DFT results

Crystal	System	Method	Remark	Binding energy of the Ru 3d5/2 photoemission line (zero at the Fermi level, calibrated using one measured line) [eV]	Ru 3d5/2 CLS relative to the substrate component [eV]
adsorbate-free Ru (0001) facet	surface Ru atom (bonded to 9 Ru, and to F of the adsorbate; level with the adsorbate-free surface's top heavy atom; one of 3 alike) beside intact adsorbed TiF4, surface coverage 0.99 nm⁻²	RPBE ΔSCF on r²SCAN+rVV10 geometries	its lab check passed, but had no case like this	279.83	-0.16